With r2SCAN, of the electrons alone, at long wavelengths, we obtain for Pb2TlO2Cl3 (space group C2/m, #12) a RI of 2.192 and a refractive index anisotropy (Δn) of 0.177.

With PBE-D3, we obtain for Zn ZIF with Cl at position 2 and H at 4 and 5 a refractive index (RI) of 1.352, a static dielectric constant of 2.08 and a mass per unit volume of 1.07 g cm⁻³.

Calculations on CHA-type SiO2 with 10 S bridges with PBE-D3 yield a refractive index (RI) of 1.630, a static dielectric constant of 4.15 and a mass per unit volume of 1.76 g cm⁻³.

Calculations on Be-ZIF (2-Br, 4-Cl, 5-Cl) with PBE perturbation theory yield a refractive index (RI) of 1.570.

With r2SCAN, of the electrons alone, at long wavelengths, we obtain for M-type TaLuO4 a RI of 2.099 and a refractive index anisotropy (Δn) of 0.121.

Calculations on the ZIF built from Cd nodes and linkers having F in positions 2, 4 and 5 with PBE-D3 yield a refractive index (RI) of 1.259, a static dielectric constant of 1.96 and a mass per unit volume of 1.16 g cm⁻³.

With r2SCAN, of the electrons alone, at long wavelengths, we obtain for TaO5As (space group Pca2_1, #29) a RI of 1.902 and a refractive index anisotropy (Δn) of 0.068.

With the DFT code (rVV10), we obtain for CAN-type SiO2 with 12 CH2 bridges a refractive index (RI) of 1.595, a static dielectric constant of 3.76 and a mass per unit volume of 1.61 g cm⁻³.

Measurements on AlYCaO4 (I4/mmm) find a refractive index of 1.929 (at 589 nm, greatest principal value). Calculations on AlYCaO4 (space group I4mm, #107) with r2SCAN, of the electrons alone, at long wavelengths yield a RI of 1.953 and a refractive index anisotropy (Δn) of 0.032.

Calculations on Mg ZIF with Br at position 2 and N at 4 and 5 with the DFT code (rVV10) yield a refractive index (RI) of 1.287, a static dielectric constant of 3.13 and a mass per unit volume of 1.16 g cm⁻³.

Calculations on InSn2TaO8 (space group C2/m) with r2SCAN, of the electrons alone, at long wavelengths yield a RI of 2.091 and a refractive index anisotropy (Δn) of 0.111.

Calculations on Be ZIF with Br at position 2 and F at 4 and 5 with PBE-D4 yield a refractive index (RI) of 1.455, a static dielectric constant of 2.37 and a largest pore cavity diameter d_LCD of 9.11 Å.

With r2SCAN, of the electrons alone, we obtain for Ta2N3F (space group C2/m) a RI of 2.610 and a refractive index anisotropy (Δn) of 0.720.

Calculations on AlGaO3 (space group Pna2_1, #33) with r2SCAN, of the electrons alone, at long wavelengths yield a RI of 1.851 and a refractive index anisotropy (Δn) of 0.012.